Calculated properties

Compound & Symmetry & Theory & Computed least direct gap [eV] \\
\hline
magnesium indium nitride MgIn$_{2}$N$_{2}$ & #166 & HSE & 1.12 \\